rev-vdW-DF2 gives the vanadium zirconium sulfide V3ZrS8 (No. 166) an electronic DOS in a window of about ±0.4 eV centered on the Fermi energy of 0.614 states/eV per atom, a spin polarization ratio near the Fermi energy of 27.85 % and a maximum atom-resolved spin moment of 0.655 μB.

DFT (r2SCAN) predicts that Fe3Pb (P4mm) (remark: not the ground state) has an electronic DOS in a window of about ±0.4 eV centered on the Fermi energy of 0.846 states/eV per atom and a maximum atom-resolved spin moment of 2.913 μB.

DFT (r2SCAN) predicts that Ni4Au3 intermetallic (No. 139) (no spin) has an electronic DOS in a window of about ±0.4 eV centered on the Fermi energy of 1.342 states/eV per atom and an E − E(FM start) of 80.17 meV per Ni atom.

TPSS gives Nb6MoPd intermetallic (No. 69) an electronic DOS in a window of about ±0.4 eV centered on the Fermi energy of 0.870 states/eV per atom.

hybrid DFT (HSE06) gives the scandium silver vanadium selenide Sc3Ag3VSe8 (No. 166) an electronic DOS in a window of about ±0.4 eV centered on the Fermi energy of 0.332 states/eV per atom, a spin polarization ratio near the Fermi energy of 17.65 % and a maximum atom-resolved spin moment of 1.927 μB.

hybrid DFT (HSE06) gives Al3Sb2As (No. 63) (-1.2% uniaxial strain along [001]) an electronic DOS in a window of about ±0.4 eV centered on the Fermi energy of 0.228 states/eV per atom.

DFT (PBEsol) predicts that BeZrIrAl intermetallic (No. 131) has an electronic DOS in a window of about ±0.4 eV centered on the Fermi energy of 0.448 states/eV per atom and a ΔE relative to the F-43m configuration of 129.4 meV atom⁻¹.

GFN1-xTB (tight binding) predicts that W4TaS9Te (No. 160) has an electronic DOS in a window of about ±0.4 eV centered on the Fermi energy of 0.251 states/eV per atom.

DFT (r2SCAN) gives Sc8AlInBi2N4 (Imm2) (+2% biaxial strain in the (001) plane) an electronic DOS in a window of about ±0.4 eV centered on the Fermi energy of 0.470 states/eV per atom, an energy difference ΔE with respect to the unstrained lattice of 8.418 meV atom⁻¹ and a mean in-plane stress (negative in compression) of 3.893 GPa.

DFT (PBEsol) predicts that Pt2S3Te (No. 2) (at 0.5 GPa) has an electronic DOS in a window of about ±0.4 eV centered on the Fermi energy of 0.249 states/eV per atom.

optB88-vdW gives Cu7Ru intermetallic (No. 225) an electronic DOS in a window of about ±0.4 eV centered on the Fermi energy of 0.707 states/eV per atom.

DFT (r2SCAN) predicts that ZnCu2GeSTe3 (No. 38) has an electronic DOS in a window of about ±0.4 eV centered on the Fermi energy of 0.326 states/eV per atom and a ΔE relative to the Cm configuration of 34.81 meV atom⁻¹.

DFT (LDA) gives NbW2MoTe8 (P3m1) an electronic DOS in a window of about ±0.4 eV centered on the Fermi energy of 0.327 states/eV per atom.

DFT (LDA) predicts that Ni2SbPO8 (No. 44) has an electronic DOS in a window of about ±0.4 eV centered on the Fermi energy of 0.346 states/eV per atom, a spin polarization ratio near the Fermi energy of -9.49 % and a maximum atom-resolved spin moment of 0.805 μB.

rev-vdW-DF2 gives Ti4GeSe10 (No. 164) an electronic DOS in a window of about ±0.4 eV centered on the Fermi energy of 0.371 states/eV per atom.

TM gives Pd3Ni3Ag2AuSn6 (R3) an electronic DOS in a window of about ±0.4 eV centered on the Fermi energy of 0.359 states/eV per atom.